Calculated properties

## stishovite (silicon dioxide) (P42/mnm)
BKS (force field) results
energy relative to the P3221 structure: -50.71 meV/atom

## Se (Pbam)
r2SCAN+rVV10 results
remark: doubtful: it includes the strain energy of another functional's geometry
energy relative to the P3221 structure: 176.5 meV/atom

## alpha-PbO2-type germanium oxide
DFT (PBE) results
remark: doubtful
energy relative to the P3221 structure: 39.35 meV/atom